Calculations on B6 Mg1 V2 (space group P6/mmm) with TPSS yield a volume per atom of 8 A^3/atom.
Calculations on Cd1 Pb2 S1 Se2 (space group I4mm) (+1.6% biaxial strain in the (001) plane, other dimensions held) with rMS-RPBEl yield a calculated band gap of 0.2 eV.
With HSE06, we obtain for La1 N2 O1 Ta1 (space group Fmmm) a formation energy per atom of -2.1 eV/atom.
With r2SCAN+SOC, we obtain for InTe2 (space group P-3m1) (+0.5% biaxial strain in the (10-10) plane) a calculated band gap of 0.0 eV.
Calculations on Ac1 Ag1 O6 S1 (space group P312) with PBEsol yield a volume per atom of 13 A^3/atom.
With WC, we obtain for CoN (cobalt mononitride) (space group P63mc) (remark: doubtful: it includes the strain energy of another functional's geometry) an energy relative to zinc blende of 58.94 meV atom⁻¹.
Calculations on Hf1 Pt1 Se8 Sn2 (space group P3m1) with r2SCAN0 yield a calculated min. direct gap of 2.477 eV.
With PBEsol, we obtain for Ir1 Mn1 (space group P4/mmm) (+3.6% shear strain between [110] and [001]) a magnetization M of 0.0 μ_B/atom.
Calculations on As4 Be1 Cd1 Pb2 (space group I-4) (-1.2% uniaxial strain along [110]) with r²SCAN yield a volume per atom of 26 A^3/atom.
With LDA, we obtain for Be2 F3 I1 (space group Cm) (+1% uniaxial strain along [010]) a calculated band gap of 5.0 eV.
Calculations on As1 Hg1 In1 S1 (space group R3m) with r²SCAN yield a formation energy per atom of -0.4 eV/atom.
Calculations on C30H15IN9 (space group P1) (at 3 GPa) with HSE06+D3(BJ) (remark: doubtful: a missing or small moment may come from starting with too little spin, or none) yield a highest spin moment of any atom of 0.000 Bohr magnetons.
Calculations on Co7 Mn1 Ni2 (space group P3m1) with r²SCAN yield a calculated density of 8.841 g/cm^3, an average nearest-neighbor distance ⟨d_NN⟩ of 2.446 Å, an a of 2.505 Å, a c of 20.22 Å and an average Mn-site bond length (12 nearest neighbors) of 2.546 Å.
Calculations on As2 Ga5 N2 P1 (space group Imm2) with PBEsol yield a formation energy per atom of -0.2 eV/atom.
With MACE-MPA-0 (machine-learned potential), we obtain for Co1 Pd1 Si2 (space group Pmc21) a formation energy per atom of -0.5 eV/atom.
Calculations on S1 Ta1 Te3 Ti1 (space group P3m1) with r2SCAN+rVV10 yield a DOS near E_F (about ±0.2 eV) of 0.614 states/eV per atom.
With r²SCAN, we obtain for thortveitite-type scandium digermanate (remark: doubtful) a m_e* of 0.59 m0.
With MACE-MPA-0 (machine-learned potential), we obtain for S1 Se1 Zr2 (space group P-3m1) a volume per atom of 19 A^3/atom.
Calculations on Cs2 H4 Ni1 (space group I4/mmm) with HSE06 yield a calculated min. direct gap of 2.964 eV.
With optB88-vdW, we obtain for Cl1 Li4 N1 (space group R-3m) (+3% biaxial strain in the (10-10) plane) a strain energy per atom of 6.155 meV atom⁻¹ and an average in-plane normal stress (+ tensile, − compressive) of 2.495 GPa.
With vdW-DF2, we obtain for Hf1 Mo1 Se3 Te1 (space group P3m1) a formation energy per atom of -0.7 eV/atom.
Calculations on C20H12F2N4O4 (space group C2/c) (+1.5% biaxial strain in the (100) plane) with LDA yield a calculated min. direct gap of 1.433 eV.
Calculations on C3 Hf2 O1 Zr2 (space group R-3m) (at 5 GPa) with PBEsol yield a DOS near E_F (about ±0.2 eV) of 0.292 states/eV per atom.
Calculations on Ga5 In1 P2 Sb4 (space group P3m1) with MACE-MPA-0 (machine-learned potential) yield a volume per atom of 28 A^3/atom.
Calculations on Al1 Ga1 P1 Sb1 (space group P3m1) (+3.38% shear strain between [0001] and [11-20]) with r2SCAN+D3(BJ) yield a strain energy per atom of 2.619 meV atom⁻¹ and a stress in shear of 1.045 GPa.
Calculations on As1 Bi2 P1 Sc4 (space group P2/m) with r2SCAN+rVV10 (remark: doubtful: it includes the strain energy of another functional's geometry) yield a formation energy per atom of -1.2 eV/atom.
With r²SCAN, we obtain for Ba3V2O7 (space group I4/mmm) (spins alternating (100) planes) a volume per atom of 14 A^3/atom.
With PBEsol, we obtain for Ge1 O8 Si3 (space group P2/m) a lowest ω_opt(Γ) (< 0 if imaginary) of 197.4 1/cm, a mean electronic dielectric constant ε_∞ of 3.663 and a long-wavelength index of refraction (isotropic average) of 1.914.
Calculations on Y2NiZn (space group P21/m) with MACE-MPA-0 (machine-learned potential) yield a K_0 of 62 GPa.
Calculations on Au1 Ga4 Pt3 Sr2 (space group P-4m2) (+2% biaxial strain in the (001) plane, other dimensions held) with PBEsol yield a DOS near E_F (about ±0.2 eV) of 0.494 states/eV per atom, a strain energy per atom of 9.238 meV atom⁻¹ and an average in-plane normal stress (+ tensile, − compressive) of 3.625 GPa.
With optB88-vdW, we obtain for NiAs-type AuSn an elastic stiffness c13 of 49.89 GPa, an elastic stiffness c33 of 119.5 GPa, an elastic stiffness c44 of 20.79 GPa, an isotropic Poisson ratio (VRH) of 0.372, a longitudinal acoustic velocity (polycrystalline average) of 2.925 km s⁻¹ and a shear sound speed (polycrystalline) of 1.321 km s⁻¹. In the lab, it shows a Poisson's ratio of 0.3 (δ, polycrystal, resonance).
Calculations on Cu1 In3 P2 Te2 (space group P-4m2) with PET-MAD-S 1.6+D3(BJ) (machine-learned potential) yield a K_0 of 58 GPa.